Computed values

Task: estimate the HSE06-D3(BJ)//r2SCAN+rVV10 result for the reaction AlCl2* + F* → Al vacancy + AlFCl2(g) at a top Al atom (originally bonded to 3 F and 3 O) on fluorinated α-Al2O3(0001), with 10.2 F per nm² (in a rebuilt form of the surface, 1.37 nm² cell) (remark: not checked against measurements; a state may be metastable; the starting site has a lower form; the surface has many rebuilt forms, and lower ones may exist).
Answer: E_des(etch product) 4.74 eV

Task: estimate the HSE06-D3(BJ)//r2SCAN+rVV10 result for the reaction La(C2H5)3* → La vacancy + La(C2H5)3(g) at a top La atom (originally bonded to 9 F) on LaF3(0001) (1.33 nm² cell) (remark: not checked against measurements).
Answer: E_des(etch product) 3.94 eV

Q: What does ωB97M-V//r2SCAN+rVV10 give for the reaction Sn(CH3COO)4* + 4 H* (on O) → Sn vacancy holding 4 H + Sn(CH3COO)4(g) at a top Sn atom (originally bonded to 5 O) on uncovered (110) surface of SnO₂ in the rutile structure (1.29 nm² slab cell) (remark: not checked against measurements; a state may be metastable; crowded by its periodic images; sensitive to the slab's thickness)?
A: The E_des(etch product) is 3.85 eV.

Q: What does r2SCAN+rVV10 give for the reaction Sr* + 2 F* → Sr vacancy + SrF2(g) at a top Sr atom (originally bonded to 7 F) on SrF₂(111) (1.29 nm² slab cell) (remark: not checked against measurements)?
A: The E_des(etch product) is 6.80 eV.

Q: What does RPBE//r2SCAN+rVV10 give for the reaction Al(NMe2)3* → Al vacancy + Al(NMe2)3(g) at a top Al atom (originally bonded to 4 F and 2 O) on amorphous-phase AlOF (surface: rebuilt, cell area: 1.39 nm²) (remark: not checked against measurements; a state may be metastable; one site of one small amorphous model)?
A: The E_des(etch product) is -0.44 eV.

Task: estimate the ωB97M-V//r2SCAN+rVV10 result for the reaction Zn(CF3COO)* + F* → Zn vacancy + ZnF(CF3COO)(g) at a top Zn atom (originally bonded to 4 F and 1 O) on fluorinated w-ZnO(101̄0) (11.9 F/nm²) (1.34 nm² slab cell) (remark: not checked against measurements; the surface is metastable, as it has a lower form).
Answer: E_des(etch product) 2.84 eV

Task: estimate the RPBE//r2SCAN+rVV10 result for the reaction Ga(C2H5)2* + F* → Ga vacancy + GaF(C2H5)2(g) at a top Ga atom (originally bonded to 3 F and 2 O) on fluorinated β-Ga2O3(010), with 11.6 F per nm² (1.37 nm² cell) (remark: not checked against measurements; a state may be metastable; the surface is metastable, as it has a lower form).
Answer: E_des(etch product) 1.57 eV

Q: What does RPBE//r2SCAN+rVV10 give for the reaction Zr(C2H5)* + 3 F* → Zr vacancy + ZrF3(C2H5)(g) at a top Zr atom (originally bonded to already come out onto the surface, 6.4 Å from its site, and has 6 F) on fluorine-terminated m-ZrO₂(1̄11) with a F surface density of 18.0 nm⁻² (surface: rebuilt, cell area: 1.33 nm²) (remark: not checked against measurements; includes a rearrangement of the surface; the surface has many rebuilt forms, and lower ones may exist; the surface is metastable, as it has a lower form)?
A: The E_des(etch product) is -1.15 eV.

Q: What does r2SCAN+rVV10 give for the reaction Hf(HCOO)* + 3 Cl* → Hf vacancy + HfCl3(HCOO)(g) at a top Hf atom (originally bonded to 4 O and 3 Cl) on chlorinated m-HfO₂(1̄11) with 9.2 Cl/nm² (1.31 nm² slab cell) (remark: not checked against measurements; a state may be metastable; includes the strain of a crowded layer; may include a rearrangement of the surface)?
A: The E_des(etch product) is 2.36 eV.

Task: estimate the RPBE//r2SCAN+rVV10 result for the reaction Zr(NH2)2* + 2 F* → Zr vacancy + ZrF2(NH2)2(g) at a top Zr atom (originally bonded to 6 F) on β-ZrF4(100) (1.54 nm² cell) (remark: not checked against measurements; a state may be metastable).
Answer: E_des(etch product) 1.18 eV

Task: estimate the RPBE//r2SCAN+rVV10 result for the reaction In(C2H5)2* + F* → In vacancy + InF(C2H5)2(g) at a top In atom (originally bonded to 6 F) on InF₃(011̄2) (1.17 nm² slab cell) (remark: not checked against measurements; a state may be metastable).
Answer: E_des(etch product) 1.31 eV

Task: estimate the RPBE//r2SCAN+rVV10 result for the reaction Cd(CH3)* + F* → Cd vacancy + CdF(CH3)(g) at a top Cd atom (originally bonded to 7 F) on CdF₂(111) (1.50 nm² slab cell) (remark: not checked against measurements; a state may be metastable).
Answer: E_des(etch product) 0.82 eV

Q: What does ωB97M-V//r2SCAN+rVV10 give for the reaction HfI4* → Hf vacancy + HfI4(g) at a top Hf atom (originally bonded to 6 F) on amorphous HfF4 (1.39 nm² cell) (remark: not checked against measurements; a state may be metastable; one site of one small amorphous model)?
A: The E_des(etch product) is 1.99 eV.

Q: What does RPBE//r2SCAN+rVV10 give for the reaction Hf(CH3)2* + 2 F* → HfF2(CH3)2(g) at the added Hf atom (originally bonded to 6 F) on (100) surface of HfF₄ with one extra HfF₄ unit (1.52 nm² slab cell) (remark: not checked against measurements)?
A: The E_des(etch product) is -0.94 eV.

Task: estimate the RPBE//r2SCAN+rVV10 result for the reaction GaCl3* → Ga vacancy + GaCl3(g) at a top Ga atom (originally bonded to 5 F) on amorphous-phase GaF₃ (1.39 nm² slab cell) (remark: not checked against measurements; one site of one small amorphous model).
Answer: E_des(etch product) 0.54 eV

Q: What does HSE06-D3(BJ)//r2SCAN+rVV10 give for the reaction AlBr3* → Al vacancy + AlBr3(g) at a top Al atom (originally bonded to 5 F) on α-AlF3(01-12) at its fivefold site (1.92 nm² cell) (remark: not checked against measurements; a state may be metastable)?
A: The E_des(etch product) is 2.71 eV.

Task: estimate the RPBE//r2SCAN+rVV10 result for the reaction HfBr3* + F* → Hf vacancy + HfFBr3(g) at a top Hf atom (originally bonded to 6 F) on amorphous-phase HfOF₂ (1.39 nm² slab cell) (remark: not checked against measurements; a state may be metastable; one site of one small amorphous model).
Answer: E_des(etch product) -0.37 eV

Task: estimate the r2SCAN+rVV10 result for the reaction La(acac)2* + Cl* → La vacancy + LaCl(acac)2(g) at a top La atom (originally bonded to 8 Cl) on LaCl3(10-10) (1.96 nm² cell) (remark: not checked against measurements).
Answer: E_des(etch product) 4.57 eV

Q: What does ωB97M-V//r2SCAN+rVV10 give for the reaction YI* + 2 F* → Y vacancy + YF2I(g) at a top Y atom (originally bonded to 8 F) on YF₃(010) (1.66 nm² slab cell) (remark: not checked against measurements)?
A: The E_des(etch product) is 6.55 eV.

Q: What does RPBE//r2SCAN+rVV10 give for the reaction Cu(py)2* + 2 Cl* → Cu vacancy + CuCl2(py)2(g) (py = pyridine) at a top Cu atom (originally bonded to 4 Cl) on CuCl2(001) (1.67 nm² cell) (remark: not checked against measurements; a lower magnetic state may exist; a state may be metastable; its electronic state is in doubt)?
A: The E_des(etch product) is -0.26 eV.

Task: estimate the rev-vdW-DF2//r2SCAN+rVV10 result for the reaction Zn(acac)* + Cl* → Zn vacancy + ZnCl(acac)(g) at a top Zn atom (originally bonded to 4 Cl) on δ-ZnCl₂ (100) slab (1.82 nm² slab cell) (remark: not checked against measurements).
Answer: E_des(etch product) 1.98 eV

Task: estimate the RPBE//r2SCAN+rVV10 result for the reaction In(tfac)3* + 3 H* (on O) → In vacancy holding 3 H + In(tfac)3(g) (tfac = trifluoroacetylacetonate) at a top In atom (originally bonded to 5 O) on In₂O₃ (bixbyite), (111) surface, no adsorbates (1.78 nm² slab cell) (remark: not checked against measurements; a state may be metastable; crowded by its periodic images).
Answer: E_des(etch product) -0.78 eV

Q: What does HSE06-D3(BJ)//r2SCAN+rVV10 give for the reaction Ni(CH3COO)* + Cl* → Ni vacancy + NiCl(CH3COO)(g) at a top Ni atom (originally bonded to 5 Cl) on NiCl₂(101̄4) (1.44 nm² slab cell) (remark: not checked against measurements)?
A: The E_des(etch product) is 3.10 eV.

Task: estimate the rev-vdW-DF2//r2SCAN+rVV10 result for the reaction Mg(CH3)2* → Mg vacancy + Mg(CH3)2(g) at a top Mg atom (originally bonded to 5 F) on MgF₂(110) (1.58 nm² slab cell) (remark: not checked against measurements).
Answer: E_des(etch product) 2.51 eV